{"formula": "O_i defect in amorphous In-Ga oxide, cation ratio In:Ga = 1:1", "xc": "HISS", "remark": "a learned potential made the glass; not checked against measurements, and a related check on crystals missed", "standard deviation among sites of the thermodynamic charge transition level (0/-2) [eV]": 0.23, "standard deviation over sites of the (0/-2) transition level above the valence band maximum [eV]": 0.21}
{"formula": "O interstitial in amorphous In-Ga-Zn-O (In:Ga:Zn = 2:3:1)", "xc": "DD-PBE0", "remark": "a learned potential made the glass; not checked against measurements, and a related check on crystals missed", "standard deviation among sites of the thermodynamic charge transition level (0/-2) [eV]": 0.21, "standard deviation over sites of the (0/-2) transition level above the valence band maximum [eV]": 0.22}
{"formula": "O vacancy in amorphous Ga–Sn–O with a cation ratio Ga:Sn of 1:1", "xc": "HSE06", "remark": "a learned potential made the glass; not checked against measurements; the RPA puts such levels lower in energy; some of its traps are shallow in r2SCAN, and may ionise in a larger cell; at some sites another trap is over 1 eV lower", "standard deviation among sites of the thermodynamic charge transition level (+2/0) [eV]": 0.57, "std. dev. of ε(+2/0) across sites, each charge state taken after any hop to lower energy [eV]": 0.58, "inter-site standard deviation of the ε(+2/0) transition level, same-site charge states [eV]": 0.47}
{"formula": "H interstitial in amorphous In-Al-Zn-O (In:Al:Zn = 3:1:2)", "xc": "DD-PBE0", "remark": "a learned potential made the glass; not checked against measurements; some of its traps are shallow in r2SCAN, and may ionise in a larger cell", "standard deviation among sites of the thermodynamic charge transition level (+1/-1) [eV]": 0.22, "std. dev. of ε(+1/-1) across sites, each charge state taken after any hop to lower energy [eV]": 0.19}
{"formula": "an O vacancy in amorphous In-Sn-Zn oxide (In:Sn:Zn = 1:1:1)", "xc": "HSE06 (relaxed in HSE06)", "remark": "a learned potential made the glass; not checked against measurements; the RPA puts such levels lower in energy; leaves out sites that trap nothing; some of its traps are shallow in r2SCAN, and may ionise in a larger cell", "standard deviation among sites of the thermodynamic charge transition level (+2/0) [eV]": 0.42, "std. dev. of ε(+2/0) across sites, each charge state taken after any hop to lower energy [eV]": 0.34, "inter-site standard deviation of the ε(+2/0) transition level, same-site charge states [eV]": 0.33}
{"formula": "vacant O site in amorphous In–W–Zn oxide (In:W:Zn = 3:1:2)", "xc": "HISS", "remark": "a learned potential made the glass; not checked against measurements; single trapped electrons weren't searched, and may be lower in hybrids; at some sites another trap is over 1 eV lower", "inter-site standard deviation of the ε(+2/0) transition level, same-site charge states [eV]": 0.39}